Calculated properties

[r2SCAN] SrZn₅ [Pnma], (001) surface plane, terminated by Zn over Zn and SrZn₂: electron work function = 3.43 eV
[r2SCAN with HSE06 band edges] K2UO4 [I4/mmm], Cl on O's site, site 4e at 0 0 0.15: (0/1+) defect level above the top of the valence band = 2.40 eV, (0/1+) defect level below the bottom of the conduction band = 1.52 eV